When the gas-phase protolysis Nb(CH3O)2Cl3 + CH3OH → Nb(CH3O)3Cl2 + HCl is calculated with ωB97X-D3(BJ), the R_Nb–Cl (reacting bond in reactant 1) is 2.34 Å, the Mayer bond order (MBO) of the reactive Nb–Cl bond in the first reactant is 0.92, the Hirshfeld atomic charge on niobium in reactant 1 is 0.82 e, the d(H–O) of the reacting bond in the second reactant is 0.96 Å and the Mayer bond index for the H-O bond that reacts in the second reactant is 0.98.